crystal & space group & case & functional & result \\
\hline
C$_{16}$H$_{14}$CaN$_{2}$O$_{4}$ & #15 & - & HSE06 hybrid DFT & theoretical least direct gap 3.62 eV; theoretical band gap with spin-orbit coupling 3.62 eV \\
Ca-Au-Ga compound Ca$_{2}$Au$_{3}$Ga$_{2}$ & #12 & - & r2SCAN meta-GGA & nearest neighbours (Au–Ga) 2.63 Å; nearest neighbours (Ca–Au) 3.09 Å \\
Na3FeO4 & P2/c & - & HSE06 hybrid DFT & theoretical band gap 2.45 eV \\
cesium sodium rhodium iodide (Cs$_{2}$NaRhI$_{6}$) & #225 & - & r2SCAN+rVV10 & electron density of states mass 0.89 m_e; effective density of conduction states at 300 K 2.1e+19 per cm³; distance to the next conduction band 0.97 eV; hole mass 1.2 m_e; hole density of states mass 4.5 m_e; effective density of valence states at 300 K 2.4e+20 per cm³ \\
Sr$_{2}$O(SO$_{4}$) & #12 & - & r2SCAN + spin-orbit coupling & r2SCAN gap with the coupling 3.56 eV \\
Ba4Nb2O9 & P-3m1 & - & r2SCAN meta-GGA & electron density of states mass 3.1 m_e; effective density of conduction states at 300 K 1.4e+20 per cm³; distance to the next conduction band 0.00 eV; hole mass 3.3 m_e; hole density of states mass 4.3 m_e; effective density of valence states at 300 K 2.3e+20 per cm³ \\
LaPd2Zn2 & C2/m & - & r2SCAN meta-GGA & volume 19.4 Å³ per atom \\
Ta-Cu-Zn compound TaCuZn$_{2}$ & #99 & - & r2SCAN meta-GGA & nearest neighbours (Cu–Zn) 2.52 Å; nearest neighbours (Zn–Zn) 2.65 Å; nearest neighbours (Ta–Cu) 2.74 Å \\
Ti-Fe-Pd compound Ti$_{3}$Fe$_{2}$Pd & #123 & - & r2SCAN meta-GGA & log moment slope with log volume 2.73; hydrostatic bulk modulus 143 GPa \\
cesium copper plutonium oxide (Cs$_{2}$Cu$_{2}$PuO$_{6}$) & #12 & - & r2SCAN+U & electrons per atom (filled shells, Cs 5p) 5.9; band centre from the Fermi level (filled shells, Cs 5p) -7.76 eV; electrons per atom (filled shells, Cu 3d) 9.4; band centre from the Fermi level (filled shells, Cu 3d) -3.18 eV; electrons per atom (filled shells, Pu 6d) 1.7; band centre from the Fermi level (filled shells, Pu 6d) -4.31 eV \\
Sr-La-Rh compound SrLa$_{3}$Rh$_{8}$ & #160 & - & r2SCAN meta-GGA & permittivity at 633 nm (ε1) -10; permittivity at 633 nm (ε2) 22 \\
LaMg2Ga4 & Immm & - & r2SCAN meta-GGA & quadrupole coupling size (Mg) 7.10 MHz; highest NQR line (Mg) 2.09 MHz \\
potassium yttrium ruthenium hydride (KYRuH$_{6}$) & #216 & - & r2SCAN shifted to the HSE06 gap & onset of direct absorption at 10 per μm 4.52 eV; direct absorption at 589 nm 0.00 per μm; efficiency of an ideal solar cell 0.5 μm thick by direct absorption 0.4 % \\
Cs$_{4}$Nb$_{3}$Si$_{4}$O$_{17}$ & #12 & - & r2SCAN meta-GGA & mean Bader charge (Cs) 0.88 e; mean Bader charge (Nb) 2.83 e; mean Bader charge (Si) 3.32 e; mean Bader charge (O) -1.49 e \\
CsSrSbCl$_{6}$ & #149 & Sb-121 Moessbauer spectrometry & r2SCAN+rVV10 & isomer shift against InSb (Sb) -10.83 mm/s; quadrupole coupling (Sb) 0.07 mm/s; field gradient Vzz (Sb) -0.166 ×10²¹ V/m²; field gradient's asymmetry (Sb) 0.00 \\
Sr$_{2}$NiSbN & #123 & - & r2SCAN meta-GGA & volume 22.9 Å³ per atom \\